## amorphous oxide with a metal composition of In:Ga:Zn = 1:4:1, nearest metal to an H on metal at interstitial H (charge -1)
HSE06 on r2SCAN geometries results
remark: such values missed their lab check, which had only other elements; a learned potential made the glass; some sites include a lasting rearrangement of the glass; most sites probably have a lower form
¹¹⁵In C_Q magnitude (mean of 6 In sites): 190 MHz
lower end of the range of ¹¹⁵In C_Q magnitudes at 6 indium sites: 99 MHz
unsigned quadrupolar coupling C_Q of the ¹¹⁵In nucleus, greatest value among 6 sites where the species is In: 295 MHz
1σ width of the distribution of indium-115 quadrupolar coupling (C_Q) magnitudes over 6 In sites: 70 MHz
⟨abs(C_Q)⟩ of ¹¹⁵In over 3 sites bonded to 4 O and 1 H: 159 MHz
⟨abs(C_Q)⟩ of ¹¹⁵In over 3 sites bonded to 5 O and 1 H: 221 MHz